Computed values

## hydroxylated m-ZrO2(-111) slab with 4.5 bridge-bonded OH per nm² of surface, N atom (in C6H4N3; bonded to N and C; accepting an H bond from O) of reacted benzotriazole (split into C6H4N3 (on Zr) and H (on O)), adsorption density 0.75 nm⁻²
PBEsol ΔSCF on r²SCAN+rVV10 geometries results
remark: not checked against measurements; other products may be lower
core-level N 1s binding-energy shift (relative to N bonded to N and C in gaseous benzotriazole): -1.10 eV

## low-cristobalite SiO2 (101) facet terminated by single silanols at 4.9/nm², N atom (in C4H13N2OZr; bonded to 2 C and Zr; accepting an H bond from O; one of 2 alike) of the adsorbed product of the step O-Zr(NMe2)3* + H2O → O-Zr(NMe2)2(OH)* + HNMe2 (earlier: Zr(NMe2)4 binds at O-H and loses NMe2 as HNMe2), adsorption density 0.61 nm⁻²
HSE06 ΔSCF on r²SCAN+rVV10 geometries results
remark: not checked against measurements; the product may have lower forms
N 1s core-level shift relative to N bonded to 2 C and Zr in gas-phase Zr(NMe2)4: 0.60 eV

## NH2/NH-terminated a-Si3N4 (4.3 NH2 nm⁻², 4.3 NH nm⁻²), N atom (bonded to 2 C, and to Si of the surface) of intact adsorbed pyridine, adsorption density 0.86 nm⁻²
HSE06 ΔSCF on r²SCAN+rVV10 geometries results
remark: not checked against measurements; one small patch, and a learned potential made the glass; the surface is metastable, as it has a lower form; less sure, as electrons probably drifted into a level that the hole pulls down
core-level N 1s binding-energy shift (relative to N bonded to 2 C in gaseous pyridine): -0.38 eV

## pristine tungsten (110) substrate, N atom (bonded to 2 C and Si, and to W of the surface) of intact adsorbed SiMe3(NMe2), adsorption density 0.88 nm⁻²
r²SCAN ΔSCF on r²SCAN+rVV10 geometries results
remark: not checked against measurements
shift in nitrogen 1s binding energy, after adding the work function of the surface without adsorbate, from that of N bonded to 2 C and one Si in N,N-dimethyltrimethylsilylamine vapour: 0.80 eV
initial-state contribution to ΔE_B(N 1s), referred to the vacuum level by adding the adsorbate-free slab's work function, relative to the N site with one Si and 2 C neighbors in (CH3)3SiN(CH3)2(g): 3.30 eV
screening part of the nitrogen 1s core-level shift measured from N with 2 C and one Si as bonded neighbours in SiMe3(NMe2) vapour (aligned to the vacuum level by adding the adsorbate-free work function): -2.50 eV

## gallium nitride, Ga-site As, charge 0, atom: N with 1 As at 1.93 Å and 3 Ga at 1.96 to 2.00 Å, 1.9 Å from the defect
HSE06 ΔSCF on r²SCAN geometries results
remark: such values missed their lab check
N 1s XPS chemical shift relative to the defect-free host: 0.47 eV

## wurtzite AlN (space group P63mc), Re on Al's site, charge 0, atom: N with 4 Al at 1.91 to 1.95 Å and 1 Re at 2.58 Å, 2.6 Å from the defect
HSE06 ΔSCF on r²SCAN geometries results
remark: such values missed their lab check
N 1s XPS chemical shift relative to the defect-free host: 0.47 eV

## pristine ruthenium (0001) substrate, N atom (in C2H6N; bonded to 2 C, and to 2 Ru of the surface) of the adsorbed product of the step Ta(NMe2)5 → Ta(NMe2)4* + NMe2*, adsorption density 0.99 nm⁻²
r²SCAN ΔSCF on r²SCAN+rVV10 geometries results
remark: not checked against measurements; the product may have lower forms
N 1s XPS chemical shift vs. the mean for inequivalent N atoms bonded to 2 C and Ta in gas-phase Ta[N(CH3)2]5 (adsorbate-free surface work function added): 0.77 eV
initial-state part of the N 1s shift (relative to N bonded to 2 C and Ta in gaseous Ta(NMe2)5, the mean over its unlike such atoms, after adding the adsorbate-free surface's work function): 3.15 eV
final-state (screening) part of the N 1s shift (relative to N bonded to 2 C and Ta in gaseous Ta(NMe2)5, the mean over its unlike such atoms, after adding the adsorbate-free surface's work function): -2.38 eV

## Ir(111)-(2×2) with 0.25 ML of O in fcc sites, N atom (bonded to 2 C and Ta; N-C 1.45 to 1.46 Å, N-Ta 2.04 Å; one of 2 alike) of intact adsorbed Ta(NMe2)5, adsorption density 0.98 nm⁻²
r²SCAN ΔSCF on r²SCAN+rVV10 geometries results
remark: not checked against measurements; at best metastable, as a reacted form is lower; the hole is probably overscreened in this small cell
core-level N 1s binding-energy shift (relative to N bonded to 2 C and Ta in gaseous Ta(NMe2)5, 1.45, 1.45 and 2.04 Å from its heavy neighbours, after adding the adsorbate-free surface's work function): 0.57 eV
final-state (screening) part of the N 1s shift (relative to N bonded to 2 C and Ta in gaseous Ta(NMe2)5, 1.45, 1.45 and 2.04 Å from its heavy neighbours, after adding the adsorbate-free surface's work function): -1.53 eV

## SiO2 on the Si3N4 substrate, N atom (bonded to 4 Si at 1.82 to 1.89 Å; 4.4 Å from the defect's centre; 1.7 Å into the amorphous Si3N4 from the interface) at an O vacancy (charge +2; 1.4 Å into the amorphous SiO2 from the interface) in a stack
PBEsol ΔSCF on HSE06 geometries results
remark: atoms' shifts narrowly missed their lab check; one small model of the interface
N 1s core-electron binding energy shift (ΔCEBE), zeroed at the interior average of the amorphous Si3N4 film without the defect: 2.36 eV
ΔE_init(N 1s) relative to the mean binding energy inside defect-free a-Si3N4: 2.25 eV
N 1s CLS, screening part (ref. mean line inside defect-free a-Si3N4): 0.11 eV

## (0001) surface of 4H-SiC with every top-layer Si atom terminated by a single OH, N atom (in C5H9N2, which has no bond to the surface; bonded to 3 C; one of 2 alike) of reacted 1,3-dimethylimidazol-2-ylidene (turned into C5H9N2 (with H from the slab, with no bond to the surface)), adsorption density 1.02 nm⁻²
r²SCAN ΔSCF on r²SCAN+rVV10 geometries results
remark: not checked against measurements; an idealized termination; other products may be lower; less sure, as electrons probably drifted into a level that the hole pulls down
core-level N 1s binding-energy shift (relative to N bonded to 3 C in gaseous IMe): 1.75 eV
final-state (screening) part of the N 1s shift (relative to N bonded to 3 C in gaseous IMe): -1.01 eV

## p(2×2) asymmetric-dimer reconstruction of clean Si(100), N atom (in C6H18N3Sn; bonded to 2 C and Sn, and to Si of the surface; one of 2 alike) of reacted Sn(NMe2)4 (split into C6H18N3Sn (on Si) and C2H6N (on Si)), adsorption density 0.85 nm⁻²
r²SCAN ΔSCF on r²SCAN+rVV10 geometries results
remark: not checked against measurements; other products may be lower
N 1s core-level shift relative to N bonded to 2 C and Sn in gas-phase Sn(NMe2)4: 0.96 eV
N 1s core-level shift in the initial-state approximation, referenced to N bonded to 2 C and Sn in gaseous tetrakis(dimethylamino)tin: 2.75 eV
final-state (screening) part of the N 1s shift (relative to N bonded to 2 C and Sn in gaseous Sn(NMe2)4): -1.79 eV

## Si3N4/Al0.25Ga0.75N (polar faces), N atom (bonded to 3 Ga at 1.86 to 1.87 Å; 5.6 Å from the defect's centre; 0.8 Å into the Al0.25Ga0.75N from the interface at the N face (000-1) of Al0.25Ga0.75N) at an N vacancy (charge -1; 1.4 Å into the amorphous Si3N4 from the interface at the N face (000-1) of Al0.25Ga0.75N) in a stack
HSE06 ΔSCF results
remark: atoms' shifts narrowly missed their lab check; one small model of the interface; not converged with the cell's size
ΔE_B(N 1s) with respect to the mean E_B inside the Al0.25Ga0.75N without the defect: -1.17 eV

## cubic yttrium oxide (space group #206), complex of O-site N and a missing O atom, charge -1, atom: N with 4 Y at 2.22 to 2.31 Å, part of the defect
r²SCAN ΔSCF results
remark: such values missed their lab check
N 1s XPS chemical shift vs. N on the O site (q = -1): 0.03 eV
initial-state term of ΔE_B(N 1s) (reference: N on the O site, defect charge -1): 0.12 eV
N 1s XPS shift due to final-state effects (referenced to nitrogen substituting for oxygen in the -1 charge state): -0.09 eV

## Al2O3/GaN(0001), N atom (bonded to 1 H at 1.01 Å and 3 Ga at 1.96 to 1.97 Å; bonded to the added H; 1.3 Å into the GaN from the interface at the N face (000-1) of GaN) at interstitial H (charge +1; 2.3 Å into the GaN from the interface at the N face (000-1) of GaN) in a stack
HSE06 ΔSCF results
remark: atoms' shifts narrowly missed their lab check; one small model of the interface; the glass has partly ordered
ΔE_B(N 1s) with respect to the mean E_B inside the GaN without the defect: 0.89 eV

## HfO2 (amorphous, 6.7 surface OH per nm²), N atom (in C8H25N4Sn; bonded to 2 C and Sn, and to Hf of the surface) of reacted Sn(NMe2)4 (turned into C8H25N4Sn (with H from the slab, on Hf and O)), adsorption density 0.84 nm⁻²
r²SCAN ΔSCF on r²SCAN+rVV10 geometries results
remark: not checked against measurements; one small patch, and a learned potential made the glass; other products may be lower
N 1s core-level shift relative to N bonded to 2 C and Sn in gas-phase Sn(NMe2)4: -0.69 eV
N 1s core-level shift in the initial-state approximation, referenced to N bonded to 2 C and Sn in gaseous tetrakis(dimethylamino)tin: 0.49 eV
final-state (screening) part of the N 1s shift (relative to N bonded to 2 C and Sn in gaseous Sn(NMe2)4): -1.18 eV

## bare Mo(110), N atom (in C2H6N; bonded to 2 C, and to 2 Mo of the surface) of reacted Mo(NtBu)2(NMe2)2 (split into C10H24MoN3 (on Mo) and C2H6N (on Mo)), coverage 0.65 per nm²
RPBE ΔSCF on r²SCAN+rVV10 geometries results
remark: not checked against measurements; other products may be lower
core-level N 1s binding-energy shift (relative to N bonded to 2 C and Mo in gaseous Mo(NtBu)2(NMe2)2, after adding the adsorbate-free surface's work function): -0.05 eV